Calculated properties

Q: What does rVV10 give for a two-dimensional (2D) nanosheet of ordered ZrSe<sub>1.5</sub>Te<sub>0.5</sub> (space group Cc) (2L)?
A: The cleavage energy is 0.36 J/m2.

Task: estimate the DFT (r2SCAN) result for Co<sub>3</sub>La<sub>3</sub>Sb (space group P6<sub>3</sub>/m) (remark: doubtful: the cells may differ in a second way, such as a distortion that only some of them made, so their differences needn't come from the stated change).
Answer: density of states within about 0.4 eV of the Fermi level 0.946 states/eV per atom, spin polarisation near the Fermi level -43.98 % and largest spin moment on one atom 1.593 μB

Q: What does hybrid DFT (HSE06) give for a neutral C<sub>i</sub> center in potassium niobium oxide (space group Amm2) (supercell of 30 atoms)?
A: The calculated widest gap near the Fermi level is 1.567 eV and the calculated gap between filled and empty levels is 1.567 eV.

Q: What does DFT (r2SCAN) give for the (11-20) surface of LaPtPdIn (space group P-6m2) (4.6 Å film)?
A: The density of states within about 0.2 eV of the Fermi level is 0.452 states/eV per atom.

Q: What does WC give for an AuBaBiSe<sub>3</sub>(010) slab (space group P2<sub>1</sub>/m) (4.2 Å slab) (remark: doubtful: the cells may differ in a second way, such as a distortion that only some of them made, so their differences needn't come from the stated change)?
A: The ionization potential is 4.58 eV.

Q: What does DFT (r2SCAN) give for a CIn<sub>2</sub>Y<sub>6</sub>(111) slab (space group Fm-3m) (16.8 Å slab)?
A: The density of states within about 0.2 eV of the Fermi level is 0.688 states/eV per atom.

Q: What does DFT (PBEsol) give for an IrPtRh<sub>2</sub>(110) slab (space group P4/mmm) (7.6 Å slab)?
A: The density of states within about 0.2 eV of the Fermi level is 1.446 states/eV per atom.

Task: estimate the DFT (r2SCAN) result for BiSc<sub>6</sub>Se<sub>3</sub> (space group P2<sub>1</sub>/m).
Answer: formation energy -1.22 eV/atom

Task: estimate the hybrid DFT (HSE06) result for Fe<sub>3</sub>RuTi<sub>4</sub> (space group P4/mmm).
Answer: calculated band gap 0.00 eV

Task: estimate the DFT (r2SCAN) result for a Ga<sub>5</sub>Mg(110) slab (space group C2/m) (11.0 Å slab).
Answer: work function 4.31 eV

Task: estimate the BLYP result for a Pt<sub>Pd</sub> center (next to 8 Ag and 4 Pd) in Ag<sub>5</sub>Pd<sub>4</sub> (space group C2/m) (1/16 substitution).
Answer: density of states within about 0.4 eV of the Fermi level 0.443 states/eV per atom

Task: estimate the PET-OMat-S (machine-learned potential) result for a BaCoLa<sub>2</sub>(11-20) slab (space group R3m) (4.1 Å slab).
Answer: surface energy 0.35 J/m2

Q: What does DFT (r2SCAN) give for a Cu<sub>5</sub>Rh(100) slab (space group Cmmm) (7.3 Å slab) (remark: doubtful)?
A: The density of states within about 0.2 eV of the Fermi level is 0.565 states/eV per atom.

Task: estimate the DFT (PBEsol) result for a neutral V<sub>Pt</sub> center (site 1 of 5) in FePt<sub>14</sub>Ta (space group P4/mmm) (supercell of 32 atoms).
Answer: density of states within about 0.4 eV of the Fermi level 1.037 states/eV per atom, spin polarisation near the Fermi level -4.73 %, net spin moment of the cell 9.197 μB and largest spin moment on one atom 3.364 μB

Q: What does DFT (r2SCAN) give for a Co<sub>2</sub>NiW(100) slab (space group I4/mmm) (9.0 Å slab)?
A: The density of states within about 0.2 eV of the Fermi level is 1.306 states/eV per atom.

Task: estimate the DFT (r2SCAN) result for a (010) surface slab of GeNiY<sub>2</sub> (about 8 Å thick, orientation given in the ordered crystal's axes, with palladium in place of the outermost nickel).
Answer: work function 3.32 eV

Task: estimate the hybrid DFT (HSE06) result for a GeSbV(100) slab (space group P4/nmm) (7.2 Å slab).
Answer: magnetic moment 0.34 μB/atom

Task: estimate the DFT (LDA) result for a Br<sub>S</sub> center (site 3 of 8) in NbS<sub>8</sub>Sn<sub>3</sub> (space group P3m1) (1/24 substitution).
Answer: density of states within about 0.4 eV of the Fermi level 0.293 states/eV per atom

Q: What does optB88-vdW give for a Te<sub>Cu</sub> center in wurtzstannite copper zinc silicon selenide (1/8 substitution)?
A: The calculated widest gap near the Fermi level is 0.527 eV and the calculated gap between filled and empty levels is 0.000 eV.
Experiment gives undoped Cu2ZnSiSe4 (wurtz-stannite, Pmn21) a band gap of 2.2 eV (indirect, E parallel to c, extrapolated to 0 K).

Task: estimate the DFT (r2SCAN) result for a Zn<sub>Cu</sub> center in Cu<sub>4</sub>Nb<sub>4</sub>Si<sub>4</sub>Ta (space group I4/m) (1/8 substitution).
Answer: substitution energy 0.26 eV

Task: estimate the PET-OMat-S (machine-learned potential) result for a neutral Co<sub>Ge</sub> center in AlCo<sub>6</sub>Ge (space group P4/mmm) (32-atom cell, μ<sub>i</sub> = μ<sub>i</sub>(pure element)).
Answer: formation energy 0.66 eV

Q: What does DFT (PBEsol) give for a neutral Nb vacancy (site 1 of 2) in Nb3CN2 (space group Immm) (30-atom cell)?
A: The density of states within about 0.4 eV of the Fermi level is 0.370 states/eV per atom.

Q: What does DFT (PBEsol) give for Te substituting for Sb (site 4 of 6) in In5GaSb6 (space group Cm) (1 in 18) (remark: doubtful)?
A: The substitution energy is -0.24 eV.

Q: What does r2SCAN+SOC give for a neutral Rh vacancy (4-fold site) in Ba2Rh3IrSn4 (space group P-4m2) (30-atom cell)?
A: The density of states within about 0.4 eV of the Fermi level is 0.582 states/eV per atom.

Task: estimate the DFT (PBEsol) result for AgBi<sub>3</sub>Br<sub>2</sub>O<sub>4</sub> (space group Amm2).
Answer: electron effective mass 0.40 m_e

Task: estimate the DFT (PBEsol) result for PtRh<sub>3</sub> (space group I4/mmm) (remark: doubtful: it relaxed to a cell whose proportions differ from the given one's by over 8%).
Answer: elastic constant C33 452.5 GPa, elastic constant C44 188.6 GPa, Poisson's ratio (Hill average) 0.274, longitudinal speed of sound in a polycrystal 5.784 km/s, transverse speed of sound in a polycrystal 3.228 km/s and elastic Debye temperature 445.4 K

Q: What does DFT (PBEsol) give for C substituting for N (site 5 of 6) in TaMo7N8 (space group Cm) (1 in 16)?
A: The density of states within about 0.4 eV of the Fermi level is 0.439 states/eV per atom.

Q: What does DFT (PBEsol) give for a P<sub>O</sub> center in ilmenite-type magnesium metagermanate (1/24 substitution)?
A: The net spin moment of the cell is 1 μB and the largest spin moment on one atom is 0.390 μB.

Task: estimate the DFT (PBEsol) result for As<sub>2</sub>Au<sub>2</sub>Pd<sub>3</sub>Sn (space group Cm).
Answer: density 11.70 g/cm³, mean distance to the nearest neighbour 2.577 Å, lattice constant a 15.27 Å, lattice constant b 3.397 Å, lattice constant c 5.713 Å and β of the conventional cell 109.8 °

Q: What does PET-OMat-S+D3(BJ) (machine-learned potential) give for Al<sub>3</sub>As<sub>2</sub>Ga<sub>2</sub>N<sub>3</sub> (space group C2)?
A: The bulk modulus is 119 GPa.

Task: estimate the HSE06+D3 result for diphosphorus trisulfide (space group Pmn2<sub>1</sub>).
Answer: calculated band gap 3.35 eV

Q: What does DFT (PBEsol) give for a Cd<sub>Ta</sub> center in Pd<sub>2</sub>Ta (space group Immm) (1/9 substitution)?
A: The substitution energy is 1.11 eV.